gaseous niobium pentafluoride (NbF5), Nb atom (bonded to 5 F), molecule in vacuo / r2SCAN+rVV10 / shortest Nb–F bond length: 1.84 Å / largest bonded Nb–F distance: 1.87 Å